Ta3Nb4Fe (P4/mmm, No. 123), vanadium on the Nb site (14-fold site), 1 in 16 by r2SCAN (remark: doubtful) -> electronic density of states near the Fermi level (within about 0.4 eV) 1.050 states/eV per atom, spin polarisation in the vicinity of the Fermi level 0.62 %, total magnetization of the cell 2.387 μ_B, maximum atom-resolved spin moment 2.001 μ_B
CaLa2Te3 (P-3m1, No. 164) by v2-sregTM -> electronic density of states near the Fermi level (within about 0.4 eV) 0.477 states/eV per atom
RhSn2 (I4/mcm, No. 140), In_Sn defect, 1 in 16 by PBEsol -> electronic density of states near the Fermi level (within about 0.4 eV) 0.394 states/eV per atom
FeAl3Si2 (I4cm), Co substituting for Fe, 1 in 4 by PBEsol -> electronic density of states near the Fermi level (within about 0.4 eV) 0.248 states/eV per atom
Y6RhTe2 (P31m, No. 157) by r2SCAN+SOC -> electronic density of states near the Fermi level (within about 0.4 eV) 0.945 states/eV per atom
NaIn3 (Pm-3m, No. 221), O_i (q = 0) defect, 32-atom cell by r2SCAN+D3(BJ)-ATM -> electronic density of states near the Fermi level (within about 0.4 eV) 0.362 states/eV per atom
CaAg5F8 (I-4) by r2SCAN -> electronic density of states near the Fermi level (within about 0.4 eV) 0.452 states/eV per atom
CaCu2Zn3 (P6/mmm, No. 191) by PBEsol -> electronic density of states near the Fermi level (within about 0.4 eV) 0.436 states/eV per atom
MnCu2Al Heusler alloy (Fm-3m, No. 225), Cu_Mn (q = 0) defect, 32-atom cell by PBEsol -> electronic density of states near the Fermi level (within about 0.4 eV) 0.402 states/eV per atom, spin polarisation in the vicinity of the Fermi level -19.69 %, total magnetization of the cell 23.79 μ_B, maximum atom-resolved spin moment 3.303 μ_B
La2RuIr3 (P63/mmc) by PBEsol -> electronic density of states near the Fermi level (within about 0.4 eV) 0.790 states/eV per atom
MgAu6In (P-6m2, No. 187) by r2SCAN (remark: doubtful) -> electronic density of states near the Fermi level (within about 0.4 eV) 0.319 states/eV per atom
SrZn11 (I41/amd), Ag substituting for Zn (site 3 of 3), 1 in 22 by LDA -> electronic density of states near the Fermi level (within about 0.4 eV) 0.206 states/eV per atom
ZnGa5O8 (I-4m2, No. 119), Va_Ga (q = 0) defect (6-fold site), 28-atom cell by PBEsol (remark: doubtful: it relaxed to a cell whose proportions differ from the given one's by over 8%) -> electronic density of states near the Fermi level (within about 0.4 eV) 0.339 states/eV per atom
Zr2AgIn (P4/mmm), Cu substituting for Ag, 1 in 8 by r2SCAN+SOC -> electronic density of states near the Fermi level (within about 0.4 eV) 0.762 states/eV per atom
MnPdP (P4/nmm, No. 129) by HSE06 -> electronic density of states near the Fermi level (within about 0.4 eV) 0.329 states/eV per atom, spin polarisation in the vicinity of the Fermi level 9.52 %, maximum atom-resolved spin moment 2.952 μ_B
Ni6In2C (Fm-3m, No. 225), Va_C (q = 0) defect, 36-atom cell by HSE06 -> electronic density of states near the Fermi level (within about 0.4 eV) 0.319 states/eV per atom
TaMoIr4Co2 (Pm, No. 6) by MGGAC -> electronic density of states near the Fermi level (within about 0.4 eV) 0.673 states/eV per atom
SrPdAgGe2 (I-4m2, No. 119), Zn_Pd defect, 1 in 5 by SOGGA -> electronic density of states near the Fermi level (within about 0.4 eV) 0.412 states/eV per atom
Ba6RuPtPd8Au8 (P2, No. 3) by PBEsol -> electronic density of states near the Fermi level (within about 0.4 eV) 0.446 states/eV per atom, mixing energy relative to Ba3PtPd4Au4 and Ba3RuPd4Au4 in the P2 structure -5.014 meV atom⁻¹
Hf3Zr2CN4 (R3m, No. 160) by HSE12s -> electronic density of states near the Fermi level (within about 0.4 eV) 0.240 states/eV per atom
Nb4V2CN5 (P3m1), neutral C vacancy, 48-atom cell by r2SCAN+D3(BJ)-ATM -> electronic density of states near the Fermi level (within about 0.4 eV) 0.338 states/eV per atom
Sn4S3Se3Te2 (Pm, No. 6), Sn_Te (q = 0) defect (site 2 of 2), 24-atom cell by rVV10 -> electronic density of states near the Fermi level (within about 0.4 eV) 0.301 states/eV per atom
Mn2FeGaN (P4/mmm), V substituting for Mn, 1 in 12 by r2SCAN -> electronic density of states near the Fermi level (within about 0.4 eV) 0.733 states/eV per atom, spin polarisation in the vicinity of the Fermi level -30.35 %, total magnetization of the cell 39.42 μ_B, maximum atom-resolved spin moment 2.816 μ_B
TaCoSi (Pnma), neutral Co-on-Si antisite, 24-atom cell by PBEsol -> electronic density of states near the Fermi level (within about 0.4 eV) 0.606 states/eV per atom